[r2SCAN+U] Ni3InIO8 [R-3m]: theoretical electronic band gap = 1.42 eV
[r2SCAN+rVV10] Sb2B4O5F8 [P1]: ρ = 3.68 g/cm^3, ΔE vs. competing phases = 30 meV/atom, cohesion energy = 5.33 eV per atom
[r²SCAN] Zn2O [P63mc]: volume = 14.7 A^3/atom
[r²SCAN] BCN [P-3m1]: bulk modulus B0 = 390 GPa
[r2SCAN+rVV10] BiMoO4 [Cmc21]: volume = 12.9 A^3/atom
[PET-OMat, harmonic, on a structure that the potential relaxed and DFT didn't] BaRh2SiS6 [C2]: lowest zone-center optical phonon frequency (MLIP, imaginary shown as negative) = 39 1/cm, ω_max(Γ) (MLIP, no LO-TO splitting) = 584 1/cm, minimum phonon frequency over cell-doubling q-points with a machine-learned interatomic potential (negative values denote imaginary frequencies) = 15 1/cm, MLIP minimum phonon frequency ω_min (negative if imaginary, otherwise 0) = 0 1/cm, MLIP maximum phonon frequency = 596 1/cm, average phonon frequency from a machine-learning interatomic potential = 232 1/cm
[r²SCAN] Na2OsF7 [Fd-3m]: maximum on-site magnetic moment = 1.40 Bohr magnetons, μ_0M_s = 0.00 T, FM stabilisation energy against the most favourable competing order = -6.5 meV per magnetic atom
[r2SCAN+rVV10] Cu5AgP2 [R3m]: total magnetic moment per atom = 0.00 Bohr magnetons per atom